{"compound": "Ir(111) slab, initially bare, with I surface coverage of 1.3 atoms per square nanometre", "system": "simulation cell with a 0.76 nm² cross-section parallel to the surface", "method": "r²SCAN+rVV10", "remark": "from a provisional projection", "⟨ICOHP⟩ of the I–Ir bonds of an fcc-site I adatom bonded to 3 Ir [eV]": -1.90, "mean I–Ir bond index ICOBI at the fcc adsorption site (added I coordinated by 3 Ir)": 0.33}